First-principles data

Task: estimate the r²SCAN+rVV10 result for Cs3SbS4·H2O [P21/c].
Answer: bulk-to-shear modulus ratio 2.02, longitudinal sound velocity 2.79 km/s, vt 1.52 km/s, mean sound speed 1.70 km/s, Debye temperature TD 167 K and minimal lattice thermal conductivity (k_min) 0.35 W/(m·K)

Task: estimate the DFT-r2SCAN result for W2Ru6B [Fm-3m] (remark: metallic, and in good metals electrons carry most of the heat).
Answer: bulk-to-shear modulus ratio 1.79, longitudinal sound velocity 6.42 km/s, vt 3.63 km/s, mean sound speed 4.04 km/s, Debye temperature TD 507 K and minimal lattice thermal conductivity (k_min) 1.4 W/(m·K)

Task: estimate the DFT-r2SCAN result for half-Heusler NiTmSb.
Answer: bulk-to-shear modulus ratio 1.54, longitudinal sound velocity 4.52 km/s, vt 2.67 km/s, mean sound speed 2.96 km/s, Debye temperature TD 322 K and minimal lattice thermal conductivity (k_min) 0.74 W/(m·K)

Q: What does DFT-r2SCAN give for AlW3V2 [C2/m] (remark: metallic, and in good metals electrons carry most of the heat)?
A: The bulk-to-shear modulus ratio is 2.52, the longitudinal sound velocity is 5.30 km/s, the vt is 2.70 km/s, the mean sound speed is 3.03 km/s, the Debye temperature TD is 366 K and the minimal lattice thermal conductivity (k_min) is 0.98 W/(m·K).

Q: What does DFT-r2SCAN give for ZnPtNi [Cm] (remark: metallic, and in good metals electrons carry most of the heat)?
A: The bulk-to-shear modulus ratio is 2.83, the longitudinal sound velocity is 4.61 km/s, the vt is 2.26 km/s, the mean sound speed is 2.54 km/s, the Debye temperature TD is 321 K and the minimal lattice thermal conductivity (k_min) is 0.92 W/(m·K).

Task: estimate the r²SCAN+rVV10 result for Sr5Bi3F [I4/mcm].
Answer: bulk-to-shear modulus ratio 1.48, longitudinal sound velocity 3.31 km/s, vt 1.97 km/s, mean sound speed 2.19 km/s, Debye temperature TD 201 K and minimal lattice thermal conductivity (k_min) 0.39 W/(m·K)

Task: estimate the DFT-r2SCAN result for Al8TaHf3 [R3m] (remark: metallic, and in good metals electrons carry most of the heat).
Answer: bulk-to-shear modulus ratio 1.31, longitudinal sound velocity 5.93 km/s, vt 3.65 km/s, mean sound speed 4.02 km/s, Debye temperature TD 469 K and minimal lattice thermal conductivity (k_min) 1.1 W/(m·K)

Q: What does r²SCAN+U give for Cr8Fe3MgO16 [P-4m2]?
A: The bulk-to-shear modulus ratio is 2.73, the longitudinal sound velocity is 7.65 km/s, the vt is 3.79 km/s, the mean sound speed is 4.26 km/s, the Debye temperature TD is 578 K and the minimal lattice thermal conductivity (k_min) is 1.8 W/(m·K).